[HSE06] xenotime TbPO4 (remark: the highest polar mode's): ν_TO(Γ) = 1071 cm-1